{"formula": "Sn₂Si₄CGe₅", "sg": "Cm", "xc": "PBE", "density of states N(E) averaged over approximately EF ± 0.4 eV [states/eV per atom]": 0.135}
{"formula": "Mo3ReS4Se4", "sg": "P-6m2", "xc": "PBEsol", "density of states N(E) averaged over approximately EF ± 0.4 eV [states/eV per atom]": 0.266, "largest atomic spin magnetic moment [μB]": 0.085}